The reaction [S]* + Hf(NEtMe)4 → NEtMe* + [S]Hf(NEtMe)3* (Hf(NEtMe)4 = tetrakis(ethylmethylamido)hafnium) at a full inhibitor layer of butanethiol (bound by BuSH → C4H9* + S* + ½ H2; 2.7 per nm²) on bare tungsten(110) (simulation cell cross-section 1.48 nm²) was studied in optB88-vdW//r²SCAN+rVV10 (remark: not checked against measurements), where its energy change of reaction from isolated reactants to adsorbed products equals -0.82 eV and its reaction energy between isolated reactants and isolated products equals 3.70 eV.

The band of the bend of OH bonded to Si (mixed with the Si-O stretch of OH bonded to Si; the lower in wavenumber of 2 such; 3 modes per cell) at the reacting site before the step O-H* + Si(nPr)Cl3 → O-SiCl3* + C3H8 on SiO2(101) (α-cristobalite, 4.9 single silanols/nm²) (supercell cross-section 1.6 nm²) was studied in rev-vdW-DF2 (remark: such values missed their lab check in r2SCAN+rVV10), where its intensity-weighted centroid of the harmonic frequencies equals 899 cm^-1.

Within ωB97M-V//ωB97X-D3(BJ), the reaction Mo(CO)2(PH3)⁺(g) → Mo(CO)(PH3)(g) + CO⁺(g) (remark: not checked against measurements; a ground state's spin is unsure) is found to have a dissociation energy at 0 K of 9.71 eV.

Within LDA on r²SCAN geometries, slip by 1/2[1-10] on (111) in AlAs in F-43m (in the shuffle set, with 10×10²⁰ free holes per cm³) (remark: not checked against measurements) is found to have an unstable SFE with both in-plane and out-of-plane relaxation of 879 mJ/m².

HfO2 in space group Pca2₁ (No. 29) ((111) growth plane, -3% biaxial strain) was studied in r²SCAN+rVV10, where its CN_eff(Hf) equals 6.8, its average bond distance of Hf to its bonded neighbors equals 2.109 angstrom, its CN_eff(O) equals 3.4 and its average bond distance of O to its bonded neighbors equals 2.107 angstrom.

gaseous GaMe2(iBu) (name: isobutyldimethylgallium) was studied in binary-encounter-Bethe (BEB) theory on Hartree-Fock orbitals with an ωB97M-V threshold (remark: not checked against measurements), where its electron-impact total ionization cross section (TICS) at 70 eV equals 19.8 Å², its electron-impact total ionization cross section (TICS) at 100 eV equals 19.3 Å², its electron-impact total ionization cross section (TICS) at 200 eV equals 15.3 Å², its electron-impact total ionization cross section (TICS) at 500 eV equals 9.13 Å² and its electron-impact total ionization cross section (TICS) at 1000 eV equals 5.60 Å².

The reaction nPrCOOH → C4H7O2* + H* (by O-H scission; nPrCOOH = butanoic acid) on bare Ru(0001) (1.01 nm² cell, gas at 10 Pa) was studied in transition-state theory on r²SCAN+rVV10 (remark: this method missed its lab check on sticking probabilities; assumes that the H is carried off; with estimated vibrations), where its log10 of the site-normalised net rate (s⁻¹) at 150 °C, parallel reactions not considered equals 4.4, its log10 of the site-normalised net rate (s⁻¹) at 250 °C, parallel reactions not considered equals 4.4, its log10 of the site-normalised net rate (s⁻¹) at 350 °C, parallel reactions not considered equals 4.4 and its log10 of the site-normalised net rate (s⁻¹) at 450 °C, parallel reactions not considered equals 4.3.

the homogeneous gas reaction in which Co(CO)3 oxidatively adds NH3 to afford CoH(NH2)(CO)3 was studied in ωB97X-D3(BJ), where its q(Co) (Hirshfeld, reactant 1) equals 0.06 e, its reacting N-H bond distance in reactant 2 equals 1.01 angstrom, its Mayer bond order (MBO) of the reactive N–H bond in the second reactant equals 1.00 and its Hirshfeld charge on N in the second reactant equals -0.33 e.

Within binary-encounter-Bethe (BEB) theory on Hartree-Fock orbitals with an ωB97M-V threshold, gaseous (SiMe2O)3 (name: hexamethylcyclotrisiloxane) (remark: not checked against measurements) is found to have an electron collisional ionisation rate coefficient in a Maxwellian plasma with kT_e = 2 eV of 3.3e-16 m³/s, an electron collisional ionisation rate coefficient in a Maxwellian plasma with kT_e = 3 eV of 3.4e-15 m³/s, an electron collisional ionisation rate coefficient in a Maxwellian plasma with kT_e = 5 eV of 2.8e-14 m³/s and an electron collisional ionisation rate coefficient in a Maxwellian plasma with kT_e = 10 eV of 1.7e-13 m³/s.

Within r²SCAN ΔSCF on r²SCAN+rVV10 geometries, an As atom (bonded to 3 H, and to Rh of the surface) of intact adsorbed AsH3 on clean (111) surface of rhodium (θ = 1.01 nm⁻²) (remark: its lab check passed, but had no case like this; its calibration, in a metal, may not carry over; at best metastable, as a reacted form is lower) is found to have an As 3d5/2 binding energy (referenced to the Fermi level, calibrated to one measured line) of 42.52 eV.

Within DFT (r2SCAN), the V_O+H complex in a-InZnO with In:Zn = 1:5 (q = -1, H–Zn = 1.59 and 1.89 Å, nearest O at 2.44 Å from H) (remark: a learned potential made the glass; this method's wavenumbers just missed their lab check) is found to have a maximum harmonic vibrational wavenumber of H of 1710 cm^-1 and a H Bader charge of -0.43 e.

polar orthorhombic (Pca21) Hf0.5Zr0.5O2 with V on 6.25% of the cation sites and N on 3.12% of the anion sites (stress-free, one quasi-random Hf15Zr15V2O62N2 cell, single domain, axis 1 the long one and 3 along the polarization as counted from fluorite) was studied in DFT (r2SCAN) (remark: not checked against measurements; functionals disagree widely), where its e33 equals -1.56 C/m2.